Within r²SCAN+rVV10 with HSE06 band edges, cubic LaPd3(110)/tetragonal InGaP2(100) [zincblende (110)] (remark: this method failed a lab check: a barrier's change between two metals on one substrate) is found to have an n-type Schottky barrier height of 1.06 eV and a p-type Schottky barrier height of 0.724 eV.